At the DFT-PBEsol level, NiAl (CsCl-type) Σ9[1-10](221) STGB with W on Ni sites (solute concentration per unit boundary area: 1.35 nm⁻²) (remark: not checked against measurements; a lower structure may exist) shows an energy of segregation from the same kind of site in bulk NiAl to the most stable site (negative if bound) of -0.72 eV.